First-principles data

- Cu₄MgTi (space group P4/mmm, no. 123), neutral titanium vacancy defect, relative to the pure elements, supercell of 24 atoms: GGA-PBEsol defect formation energy 2.2 eV
- AsIn₂P (space group P3m1, no. 156), neutral indium vacancy defect, relative to the pure elements, supercell of 36 atoms: GGA-PBEsol defect formation energy 1.4 eV